{"compound": "cubic CuI(110) with a Co2Si(100) overlayer", "method": "r2SCAN+rVV10 with HSE06 band edges", "remark": "this method failed a lab check: a barrier's change between two metals on one substrate", "n-SBH [eV]": 1.74, "p-SBH [eV]": 0.815}
{"compound": "film of NaCl(110) on SrGd2O4(001)", "method": "r2SCAN+rVV10 with HSE06 band edges", "remark": "4f levels left out", "VBM of NaCl relative to SrGd2O4 [eV]": -2.11, "CBM of NaCl relative to SrGd2O4 [eV]": -0.511}